Computed values

GGA-PBEsol run on Fe6Ga3Al2V in #71 finished: formation energy referenced to the Fm-3m phases of Fe2GaAl and Fe2GaV = 2.872 meV/atom, VRH Poisson's ratio = 0.278, vL (polycrystal) = 6.728 km/s, transverse elastic wave velocity in the polycrystal = 3.729 km/s, Debye temperature derived from elastic moduli = 549.0 K